Calculated properties

Compound, Space group, Case, measured, Functional, Remark, Result
HfZrMo2W2, Imm2, -, -, r2SCAN meta-GGA, -, computed band gap 0.0 eV
BaPbHfZrO6, #47, -, -, DFT (PBEsol), -, mean electronic relative permittivity 5.720
sodium bismuth sulfide(010) slab, #43, d_slab = 8.7 Å, -, HSE06@PBE, -, ionization potential 5.0 eV
SnSiO4, #4, "point defect N_O (site 7 of 8), substitution level 1/16", -, DFT (PBE), -, lattice constant a 7.547 Å; lattice constant b 7.379 Å; lattice constant c 7.621 Å; mean distance from the doped site to its nearest neighbour 1.782 Å; change in volume per atom -3.244 %
Mn6TeSe5, R32, "neutral Se vacancy (site 2 of 2), 24-atom cell, from the pure elements", -, r2SCAN meta-GGA, doubtful: it includes the strain energy of another functional's geometry, formation energy 4.3 eV
α-Al2O3, R-3c, "(0001) surface, 4.4 Å film", "Al2O3 (R-3c): mean surface energy 1 J/m² (from equilibrium with liquid nickel, sessile drop)", r2SCAN+D4, doubtful: it includes the strain energy of another functional's geometry, surface energy 2.1 J/m²
KTlTiF6, P3m1, -, -, r2SCAN meta-GGA, -, energy of mixing from K2TiF6 and Tl2TiF6 in the P-3m1 structure 5.738 meV/atom
ZrPtSi2, #31, -, -, DFT (PBEsol), -, density of states within about 0.4 eV of the Fermi level 0.334 states/eV per atom
rock-salt magnesium sulfide(001) slab, -, d_slab = 13.1 Å, -, DFT (PBE), -, ionization potential 5.5 eV
Au5Sb, #155, "point defect Sn_Sb, substitution level 1/4", -, SCAN, doubtful: it includes the strain energy of another functional's geometry, substitution energy -0.5 eV
WMoS4, #164, "neutral point defect Va_S (site 1 of 4), 48-atom host supercell", -, PBE+D3(BJ), -, mean outward shift of the defect site's first shell of neighbours -0.046 Å; largest shift of a host atom 0.052 Å
LuScP2, #123, -, -, DFT (PBE), -, volume 20 Å³ per atom
CdPtF6, #148, "point defect Ga_Cd, substitution level 1/4", -, DFT (PBE), -, lattice constant a 5.241 Å; lattice constant c 14.57 Å; mean distance from the doped site to its 6 nearest neighbours 1.982 Å; change in volume per atom -2.132 %
CsCl-type MgLa(110) slab, -, d_slab = 16.8 Å, -, r2SCAN meta-GGA, doubtful: it includes the strain energy of another functional's geometry, surface energy 0.8 J/m²
HfO2, P42/nmc, "neutral Hf interstitial, under +2.25% of biaxial strain in the (001) plane, 24-atom cell, Hf-rich", -, SevenNet-0 (machine-learned potential), -, formation energy 5.1 eV
sodium manganese dioxide, #2, "point defect Pt_Mn, substitution level 1/8", -, DFT (PBE), -, lattice constant a 2.864 Å; lattice constant b 3.378 Å; lattice constant c 5.561 Å; mean distance from the doped site to its 4 nearest neighbours 2.036 Å; change in volume per atom 4.632 %
ZrTi3O8, #6, "neutral point defect Va_O (site 2 of 8), vs. pure elements, 24 atoms/cell", -, DFT (PBE), doubtful: it includes the strain energy of another functional's geometry, formation energy 6.1 eV
Al6Se5S, -, 2D sheet, -, DFT (PBE), -, computed band gap 2.1 eV
W2GeSi3, #99, -, -, r2SCAN meta-GGA, -, density of states within about 0.2 eV of the Fermi level 0.092 states/eV per atom
In3GaP4, P-43m, -, -, WC, -, hole mass (harmonic mean over directions) 0.141 m_e
SnPtS4, #12, -, -, PET-MAD-S 1.6+D3(BJ) (machine-learned potential), without LO-TO splitting, highest zone-center phonon frequency 340 cm⁻¹
Al7GaP4As4, #25, "neutral point defect As_P (next to 4 Al), 32-atom host supercell", -, DFT-LDA, -, computed gap between filled and empty levels 1.192 eV
NiAg2Cu3(100) slab, #12, d_slab = 11.9 Å, -, PET-OMat-S (machine-learned potential), -, surface energy 1.2 J/m²
CoNi4Al5, #123, -, -, DFT (PBEsol), without LO-TO splitting, highest zone-center phonon frequency 373 cm⁻¹